Calculated properties

CaAuO₂ (C2/m) by DFT (PBEsol) → electron effective mass 0.35 electron masses
CoCu2In2 (P3m1), at 4 GPa by DFT-LDA (remark: doubtful) → largest spin moment on one atom 0.000 μB
ScInAl₂O₆ (P3̄m1) by r2SCAN meta-GGA → theoretical band gap 3.62 eV
Nb₂PtS₄Se₂ (P3m1) by rev-vdW-DF2 (remark: without LO-TO splitting) → highest zone-center phonon 373 cm⁻¹
InGa₂Si (Pmmm), in the InGa₂Al lattice by TM (remark: doubtful: the k-mesh, or the interpolation on it, may be too coarse) → density of states within about 0.2 eV of the Fermi level 0.444 states/eV per atom, mean Fermi velocity 9.770 10⁵ m/s
2H-WTe₂ (P6₃/mmc) by DFT-LDA (remark: doubtful: it includes the strain energy of another functional's geometry) → energy relative to the R3m structure -6.33 meV/atom
Ta₃In (P4/mmm), under biaxial strain of +2.4% in the (100) plane, other dimensions fixed by HSE06 hybrid DFT → theoretical band gap 0.00 eV
1T-TaTe₂ (P3̄m1) by HSE06+D3(BJ) → density of states within about 0.2 eV of the Fermi level 0.444 states/eV per atom, mean Fermi velocity 6.946 10⁵ m/s
Hf3TiSe8 (C2/m) by PET-OMAD-S (machine-learned potential) → shear modulus (Hill average) 39.81 GPa, Young's modulus (Hill average) 96.34 GPa, Poisson's ratio (Hill average) 0.210, longitudinal speed of sound in a polycrystal 3.887 km/s, transverse speed of sound in a polycrystal 2.355 km/s, elastic Debye temperature 270.8 K
BaSr₃C₈ (C2) by DFT (PBEsol) (remark: doubtful) → hole mass (harmonic mean over directions) 2.903 m_e
Ta₂HfSi₃C₆ (P3m1) by HSE06 hybrid DFT → theoretical band gap 0.00 eV
Ba₂NiZnAs₂ (P6̄m2) by DFT (PBEsol) (remark: doubtful) → phonon-limited resistivity at 300 K 108.6 μΩ cm